Computed values

Q: What does r2SCAN molecular dynamics give for the recoil ejection of HfF2 from the surface of m-HfO2(-111) surface, modified from bare by replacing O with 2 F (10.7 nm⁻²) (whole HfF2 group kicked along the outward surface normal, 4 Hf–F bonds to the surface, group's Hf atom 1.63 Å below the topmost atom, 1.31 nm² cell, 0 K) (remark: not checked against measurements; it probably comes clear as an ion, and the cost of making it neutral is counted; may be off, as the trajectory didn't conserve energy well; the threshold for a recoil of one of its atoms alone could be quite different)?
A: The threshold recoil energy (at which the Hf leaves as HfF4) is 10.6 eV.